{"formula": "a free-standing (111) film of 5 cation layers cut from polar orthorhombic (Pca21) HfO2", "case": "polar axis c, with 1 H2O taken up on each face per 45 Å² cell", "xc": "PBEsol on r²SCAN+rVV10 geometries", "remark": "not checked against measurements; sensitive to the arrangement of H", "vacuum level at the polarization's positive face minus that at its negative face [eV]": -1.89}
{"formula": "freestanding (111)-oriented ZrO2 thin film 8 cation layers thick, cut from the ferroelectric orthorhombic Pca2_1 phase", "case": "polar c axis, OH⁻ groups added to the positive face and H⁺ ions to the negative face, 1 of each per 46 Å² surface cell", "xc": "r²SCAN on r²SCAN+rVV10 geometries", "remark": "not checked against measurements; sensitive to the arrangement of H", "vacuum level at the polarization's positive face minus that at its negative face [eV]": 0.54}
{"formula": "freestanding (001)-oriented Hf0.5Zr0.5O2 thin film 12 cation layers thick, cut from the ferroelectric orthorhombic Pca2_1 phase", "case": "c-axis polarization, alternating hafnium and zirconium planes, uptake of 2 H2O per face, negative face gaining 1 H⁺ from the positive face, both per 26 Å² cell", "xc": "r²SCAN+rVV10", "remark": "not checked against measurements; sensitive to the arrangement of H", "vacuum level at the polarization's positive face minus that at its negative face [eV]": 0.98}